We ran WC on a (112̄0)-oriented trigonal Al₃AsNP surface in P3m1 (t_film = 7.3 Å) (remark: doubtful: it includes the strain energy of another functional's geometry) and found that its surface energy per unit area is 0.50 J m-2.
When the (100) face of tetragonal chromium niobate (CrNbO₄) in I4̄m2 (t_film = 7.7 Å) is calculated with r²SCAN, the ionization energy is 5.62 eV.